| crystal | system | functional | remark | E_B (bound if positive) relative to 2 separate interstitial H atoms at 5.8 Å in a-HfO2, for E_F = E_VBM(a-HfO2) [eV] | BE (positive if bound) vs. 2 separate interstitial H 5.8 Å into a-HfO2, E_F at the a-HfO2 gap centre [eV] |
|---|---|---|---|---|---|
| defect complex V_O + 2 H near the heterointerface of an amorphous HfO2 film on amorphous Al2O3 | 0.1 angstroms inside the Al2O3 (amorphous) from interface 1 | r²SCAN | one site in one model; the defect moves or rebonds away from this site; a lower structure may be missing; the passivant doesn't stay bonded at the defect; its depth differs with its charge; not checked against measurements | -1.53 | -1.53 |